First-principles data

According to r²SCAN, MgPdAu (#194) has an absorption of a small sphere in water (400 to 700 nm) of 25 μm²/μm³ and an absorption of a small sphere in water (700 to 1350 nm) of 4.0 μm²/μm³.
At the r²SCAN level, PmGdV2O8 (#119) shows a hole mass (in the ab plane) of 3.8 m_e and a hole mass (along c) of 7.7 m_e.
According to r²SCAN, Cs2KRhF6 (#225) has a volume of 19 Å³/atom.
According to r²SCAN, LaCo2Ge2 (#129) has a states at the Fermi level of 0.73 per eV per atom.